First-principles data

crystal; symmetry; case; method; remark; result
amorphous Al2O3 with 7.2 OH per nm²; -; reaction TiCl4 → TiCl3* + Cl*, 1.11 nm² cell; HSE06-D3(BJ)//r²SCAN+rVV10; "not checked against measurements; one patch of a glass that a learned potential made; other bonds change too; the slab has a lower form"; final-state energy with products adsorbed, relative to reactants at infinite separation -1.49 eV
pristine wurtzite ZnO(10-10); -; "N atom (in C6H18HfN3; bonded to 2 C and Hf) of the adsorbed product of the step Hf(NMe2)4 → Hf(NMe2)3* + NMe2*, surface coverage 0.75 nm⁻²"; r²SCAN ΔSCF on r²SCAN+rVV10 geometries; "its lab check passed, but had no case like this; the product may have lower forms"; N 1s binding energy (referenced to the vacuum level of the adsorbate-free surface, calibrated to one measured line) 402.87 eV
a-SiO2 on (010)-oriented β-Ga2O3; -; mean line of the regular O atoms inside the β-Ga2O3 in a stack; r²SCAN ΔSCF on HSE06 geometries; one small model of the interface; core-level O 1s binding energy (from the valence band maximum of β-Ga2O3, calibrated to one measured line) 528.72 eV
gas-phase dissociation Si(OH)2(OEt)2⁺ → Si(OH)2(OEt)⁺ + OEt; -; -; ωB97M-V//ωB97X-D3(BJ); "not checked against measurements; a structure keeps a stray imaginary mode"; dissociation energy (T = 0 K) 2.05 eV
gas-phase dissociative electron attachment e⁻ + GaMe2(NMe2) → GaMe2 + NMe2⁻; -; -; ωB97M-V//ωB97X-D3(BJ); not checked against measurements; thermochemical threshold at 0 K 2.93 eV
isolated neutral P–Cr diatomic system; -; for the lowest state found, signed by the polarity of the chromium end; scalar-relativistic r²SCAN; -; "dipole moment with the atoms 0.5 Å apart 4.12 D; dipole moment with the atoms 0.6 Å apart 2.20 D; dipole moment with the atoms 0.7 Å apart 1.72 D; dipole moment with the atoms 0.8 Å apart 1.77 D; dipole moment with the atoms 0.9 Å apart 2.20 D; dipole moment with the atoms 1 Å apart 2.52 D"
Si(100)-(2×1) surface with one NH2 and one H per dimer and all NH2 groups aligned on one side of the row; -; "reaction C4H9S* → C4H8 + SH* at a full inhibitor layer of butanethiol (bound by BuSH + NH2* → C4H9S* + NH3; 3.4 per nm²), 1.18 nm² supercell"; transition-state theory on r²SCAN+rVV10; this method missed its lab check on layers' densities and losses; common logarithm of k_des in s⁻¹ for the volatile product at 250 °C 12.4
first transition state in the aqueous cleavage of the Si-C bond of SiF3-CH3 (a cluster model of a low-k organosilicate) by OH⁻; -; "2 further explicit waters, etchant at 1 mol/L, associative path; at this point: Si-O forms and H transfer"; ωB97M-V/SMD//B3LYP-D4; -; "Si–C(leaving group) Wiberg bond index 0.84; q_IAO(central Si) 2.01 e; partial charge on the leaving carbon from intrinsic atomic orbital analysis -0.96 e; Si-O WBO (bond being formed) 0.06"
bare RuAl(110); -; C atom (bonded to 3 H and Al) of intact adsorbed AlMe3, coverage 1.00 per nm²; PBEsol ΔSCF on r²SCAN+rVV10 geometries; not checked against measurements; ΔE_B(C 1s) relative to C bound to 3 H and Al in gaseous Me3Al, after adding the work function Φ of the adsorbate-free surface -1.48 eV
Nb-for-W substitution in a freestanding 2H-phase WS2 monolayer; -; -; r²SCAN+rVV10; "depends on the cell's size; such values missed their lab check"; "(+/0) CTL above the VBM -0.28 eV; (+/0) CTL below the CBM 2.25 eV; absolute (+1/0) transition level (vacuum level = 0) -6.23 eV"
β-Si3N4; P63/m, #176; Sb replacing Si (Sb_Si), ground-state configuration in each charge state; HSE; not checked against measurements; "E_f(strained) − E_f(unstrained) for q = +1 at E_F = E_VBM, hydrostatic ΔV/V_0 = -1.5% 234 meV; E_f(strained) − E_f(unstrained) for q = +1 at E_F = E_VBM, hydrostatic ΔV/V_0 = +1.5% -229 meV; strain-induced shift in formation energy under -2% in-plane biaxial strain on (001), q = +1, E_F = E_VBM 477 meV; strain-induced shift in formation energy under +2% in-plane biaxial strain on (001), q = +1, E_F = E_VBM -470 meV; formation energy at -1% strain under [100] uniaxial stress relative to the unstrained crystal, charge state +1, energetically most favourable orientation, Fermi level at the valence band maximum 59 meV; formation energy at +1% strain under [100] uniaxial stress relative to the unstrained crystal, charge state +1, energetically most favourable orientation, Fermi level at the valence band maximum -82 meV"
BH2F adsorbed on Mo(111); -; -; detailed balance with unit sticking on RPBE//rev-vdW-DF2; the same calculation in rev-vdW-DF2 missed its lab check on binding energies; "log10 k_des (s⁻¹) at 200 °C 3.2; log10 k_des (s⁻¹) at 300 °C 5.6; log10 k_des (s⁻¹) at 400 °C 7.2"
atomic H adsorbed on Ir(111) precovered with 16.5 Si per nm²; -; 1.03 nm² cell; optB88-vdW//rev-vdW-DF2; "the same calculation in rev-vdW-DF2 missed its lab check on clean surfaces; the layer has a lower arrangement that the search missed; the layer is metastable"; "ΔE_form, H2(g) reference -0.62 eV; adsorption energy penalty vs. the clean surface (positive = weaker binding) -0.15 eV"
gas-phase reaction HfI4 + SiF(OH)(OSiH3)2 → Hf(OSiF(OSiH3)2)I3 + HI; -; "second reactant: a molecular model of a silanol beside a fluoride; surface modeled: silica"; ωB97M-V//ωB97X-D3(BJ); "not checked against measurements; another of the model's groups binds in the highest saddle, which may lie too low"; enthalpic barrier at 298 K from infinitely separated reactants along the singlet reaction path -8.8 kJ/mol
gaseous Ca(OH); -; name: hydroxocalcium; ωB97M-V without VV10//ωB97X-D3(BJ); -; dipole moment 1.12 D
N on O's site with added H near the interface of amorphous HfO2 on amorphous In3GaZn2O8; -; 6.4 Å into the amorphous In3GaZn2O8 from interface 1; HSE; one site in one model; net spin magnetic moment in charge state +2 0.00 Bohr magnetons
the gas-phase dissociative ionization e⁻ + Ir(SiH3)(CO)3 → Ir(SiH3)(CO)2 + CO⁺ + 2 e⁻; -; -; PBE0-D3(BJ)//ωB97X-D3(BJ); not checked against measurements; thermochemical threshold at 0 K 15.88 eV
W; Im-3m, #229; freestanding 0.47-nm-diameter nanowire oriented along the [111] direction, 3-atom repeat unit; r²SCAN; "magnetic here, unlike the bulk, perhaps spuriously; functionals differ widely on its moments; another spin state competes"; N(E_F) 0.916 states/(eV atom)
amorphous HfO2 surface with an OH density of 6.7 nm⁻²; -; FC6H4NH2 adsorbed, 1.19 nm² supercell; optB88-vdW//r²SCAN+rVV10; "not checked against measurements; one patch of a glass that a learned potential made"; molecular adsorption energy (negative if bound) -1.43 eV
CHNHC adsorbed on Ni(111); -; -; rev-vdW-DF2; -; "total net Bader charge summed over the adsorbate atoms -0.58 e; work function change upon adsorption at one adsorbate per 0.85 nm² -0.87 eV; ω_max of the adsorbate (harmonic) 3329 cm^-1"
HCHO on bare TiO2 anatase (101); -; molecular adsorbate, areal density 0.86 nm⁻²; r²SCAN+rVV10; -; "surface preparation energy (distortion to the adsorption geometry) 1.40 eV; adsorbate strain energy (distortion/interaction analysis) 1.74 eV; ΔE_int of the deformed adsorbate and slab -4.22 eV; dispersion component of the adsorption energy from the nonlocal correlation functional -0.18 eV; adsorption-induced change in zero-point energy 0.16 eV; ω_max of the adsorbate (harmonic) 3015 cm^-1"
orthorhombic (Pca2_1) Hf0.5Zr0.5O2(001) ferroelectric capacitor with W(110) electrodes at zero bias; -; 8 cation planes thick, ordered alloy, bcc W strained to fit the film, abrupt single-domain model, polarization counted from cubic fluorite, with 1 O removed for each outermost cation at its top interface, polarized toward the top interface; HSE06 band edges on the r²SCAN+rVV10 line-up; this method missed its lab check; "conduction-band offset from the electrode Fermi level (P away from the interface) 1.80 eV; electron Schottky barrier height with polarization pointing toward the interface 0.90 eV; hole barrier height for polarization directed away from the interface 3.94 eV; depth of the valence-band maximum below the electrode Fermi level (P toward the interface) 4.84 eV"
pristine TiN(100); -; ordered monolayer of the phosphonic acid C4H11O3P (R-PO(OH)2 → RPO3H* + ½ H2, R = butyl), packing density 3.2 molecules/nm², 2 per supercell; BEEF-vdW on rev-vdW-DF2 geometries; not checked against measurements; "energy change per molecule on reaction of the gas with the uncoated surface (negative if energy is released) -2.89 eV; substrate work function before coating 3.15 eV"
LiTaO3; R3c, #161; LiNbO3-type, uniaxial strain perpendicular to (0001), lateral lattice parameters fixed; RPBE; past the first instability in r2SCAN; "true stress at 12% tensile strain 19.2 GPa; true stress at 15% tensile strain 21.5 GPa; true stress at 18% tensile strain 22.4 GPa; true stress at 21% tensile strain 22.9 GPa; true stress at 24% tensile strain 22.8 GPa; true stress at 27% tensile strain 22.3 GPa"
otherwise H-covered 4H-SiC(000-1) with bilayer steps; -; "reaction CH3* + H* → CH2* + H2(g) (elimination from an adsorbed fragment; the group's H leaves with the other site's H, and its C atom bonds to that site) at an atom of a step's edge and the lower terrace's nearest (Si-CH3 and C-H), 2.62 nm² cell"; RPBE//r²SCAN+rVV10; not checked against measurements; "energy of reaction to the separated products 2.24 eV; pre-desorption reaction energy (to adsorbed products) 2.25 eV; ΔE_des of the gaseous product -0.01 eV"
reaction H2* + F* → HF* + H* on Ru(0001) precovered with 5.9 I per nm²; -; surface cell area 1.02 nm²; harmonic transition-state theory on RPBE//rev-vdW-DF2; the barrier may be too high, as the path starts above the reactants' lowest state; "200 °C forward rate constant per site at unit coverages, log10(k/s⁻¹) 2.7; 300 °C forward rate constant per site at unit coverages, log10(k/s⁻¹) 4.3; 400 °C forward rate constant per site at unit coverages, log10(k/s⁻¹) 5.4; lg(k_rev/s⁻¹) at 300 °C, site-normalised, unit coverages 5.8"
gaseous tBuSH; -; name: tert-butanethiol; r²SCAN-D4//ωB97X-D3(BJ); -; IE_ad 8.71 eV
the aqueous equilibrium [Ga(H2O)6]³⁺ + C3H6NO3⁻ ⇌ [Ga(C3H6NO3)(H2O)4]²⁺ + 2 H2O; -; ligand, in any protonation state: L-serinate; PBE0-D3(BJ)/SMD//B3LYP-D4 with no outer waters; "the same calculation in ωB97M-V/SMD missed its lab check; the method's mean absolute error on like measurements is 8.8 log units"; binding constant expressed as log10 K at 25 °C 23.3
amorphous In-Zn-O with In:Zn = 1:1; -; "Zn atom (neighbours O at 1.93, 1.97 and 2.01 Å; nearest metal Zn at 2.78 Å; 1.67 Å from the defect) with the most spin in its sphere at an O vacancy (charge +1; the missing O was bonded to 1 In and 2 Zn; nearest metals Zn at 1.7 Å, Zn at 1.9 Å, In at 2.1 Å, Zn at 3.4 Å and Zn at 3.5 Å)"; r²SCAN; "not checked against measurements; a learned potential made the glass; the isotropic part lacks core polarization; this form is never the stable one in HSE06"; "⁶⁷Zn isotropic hf coupling 228 MHz; smallest-magnitude ⁶⁷Zn A-tensor principal component 217 MHz; ⁶⁷Zn hyperfine tensor eigenvalue of second-largest magnitude 219 MHz; largest-magnitude principal value of the ⁶⁷Zn hyperfine tensor 246 MHz"
(0001) LaF3 surface; -; reaction LaCl2* + F* + SiCl4(g) → LaCl3* + SiFCl3(g) at a top La atom (originally bonded to 9 F), 1.33 nm² surface cell; r²SCAN+rVV10; not checked against measurements; ligand uptake energy (negative = exothermic) -0.66 eV
amorphous SiO2 surface with an OH density of 4.1 nm⁻²; -; "reaction Mo(CO)6 → Mo(CO)5* + CO at a full inhibitor layer of methanesulfonic acid (bound by MeSO3H + OH* → CH3SO3* + H2O; 3.4 per nm²), less one molecule per cell,, 1.45 nm² surface unit cell, gas-phase pressure of 10 Pa"; transition-state theory on optB88-vdW//r²SCAN+rVV10; "not checked against measurements; one patch of a glass that a learned potential made; the slab has a lower form; with estimated vibrations"; "Arrhenius E_a of the reaction from the adsorbed state at 250 °C 1.41 eV; log10 of the rate constant from the adsorbed state in s⁻¹ at 250 °C -0.6; common logarithm of the rate coefficient for the reverse process (per second) at 250 °C 11.9; Arrhenius desorption energy E_des of the gaseous product, T = 250 °C 0.24 eV; common logarithm of k_des in s⁻¹ for the volatile product at 250 °C 11.2; log10 γ (γ = reaction probability per collision) at 250 °C -8.1"
gas-phase dissociative electron attachment e⁻ + GeCl2(NHMe2) → GeCl2⁻ + HNMe2; -; -; B2GP-PLYP-D3(BJ)//ωB97X-D3(BJ); not checked against measurements; thermochemical threshold at 0 K -0.21 eV